{"compound": "beta-Ga2O3", "space_group": "C2/m", "system": "C on O's site next to Ti on Ga's site, charge -1, at a 4-fold site of O and a 6-fold site of Ga, C1 symmetry", "method": "HSE06 at r²SCAN's lattice", "bond length C-Ga (the shortest at the defect) [Å]": 1.880}
{"compound": "α-Al2O3", "space_group": "R-3c", "system": "C on O's site next to Ga on Al's site, charge -1, C1 symmetry", "method": "PBEsol at r²SCAN's lattice", "bond length C-Ga (at the defect) [Å]": 1.848}